Simulation summary

Compound; Space group; Functional; Remark; net magnetic moment μ [μB/atom]
HoPdIn; No. 189; r2SCAN meta-GGA; 4f moments left out; 0.00
ZrNb₅C₅; No. 8; r2SCAN meta-GGA; -; 0.00
La₂Cu₂Sn; No. 127; r2SCAN meta-GGA; -; 0.00
Zr₁₅WO₃₂; No. 121; r2SCAN meta-GGA; the magnetic order is undecided; 0.04